We ran DFT-r2SCAN on F impurity at the Σ9 (114)[1-10] symmetric tilt grain boundary in face-centered cubic Ir (one solute per 1.25 nm² of GB, occupying the Ir site that is most compressed) (remark: this method missed its lab check) and found that its impurity segregation energy with respect to the substitutional position in bulk Ir (negative = attractive) is -0.50 eV. We ran DFT-r2SCAN on Cl at the coincidence interface of Ir(111) with Ti-terminated TiN(111) (substituting for Ir 0.5 Å from the interface plane, one solute atom per 1.02 nm², matched at 16:13 surface cells, rotated by 13.9°, TiN strained by 0.8% and 0.8%) (remark: not checked against measurements; an idealized interface, with no sites tried inside the TiN) and found that its impurity segregation energy with respect to the substitutional position in bulk Ir (negative = attractive) is -1.37 eV. We ran DFT-r2SCAN on Th at the Ir(111)/3C-SiC(111) coincidence interface with Si-terminated SiC (substituting at the Ir site of greatest compression, areal density one solute per 0.77 nm², 4:3 cell matching, rotation angle 30°, SiC in-plane strains of 1.9% and 1.9%) (remark: not checked against measurements; an idealized interface, with no sites tried inside the SiC) and found that its impurity segregation energy with respect to the substitutional position in bulk Ir (negative = attractive) is -0.63 eV.